First-principles data

According to r²SCAN+rVV10, TiSe3 (space group P21/m) has a magnetic moment per atom of 0.00 Bohr magnetons per atom.
At the r²SCAN level, In₂TiSe₅ (space group C2/m) shows a magnetic moment per atom of 0.00 Bohr magnetons per atom.
According to r²SCAN, ZnPbP8 (space group P4/nmm) has an incompressibility of 31 GPa.
At the r²SCAN level, Ni2Si (space group Pnma) shows an incompressibility of 215 GPa. In the lab, Ni2Si (Pnma) shows a bulk modulus of 147 GPa (Pbnm, third-order Birch-Murnaghan fit to 75 GPa, X-ray diffraction).
According to r²SCAN, HfZr7O12S4 (space group P21) has an incompressibility of 165 GPa.
At the r²SCAN level, Y₃Pt₃InSb₂ (space group Imm2) shows a shear modulus μ of 40 GPa and an E of 105 GPa.
At the HSE level, DyBiO₃ (space group R3c) (remark: 4f levels left out) shows a theoretical Eg of 4.44 eV.
At the phonons alone in r²SCAN, at 300 K level, LiCuAl₄ (space group I4/mmm) shows an electron λ_mfp (300 K, r2SCAN) of 12.8 nm.
At the r²SCAN+U level, Li6Mg7Ni12Ta2O27 (space group P-3m1) shows a magnetic moment per atom of 0.00 Bohr magnetons per atom.
According to r²SCAN, Li₁₄Mg₄Cd₂ZnSi₇Te₂₈ (space group I4̄) has a magnetic moment per atom of 0.00 Bohr magnetons per atom.
At the HSE level, Ba₇PbBe₄Ti₇O₂₆ (space group Cm) shows a theoretical smallest valence-to-conduction band separation at the same k-point of 3.68 eV and a theoretical E_gap with SO coupling of 3.48 eV.
According to HSE, TiWO5 (space group C2/m) has a theoretical Eg of 3.33 eV.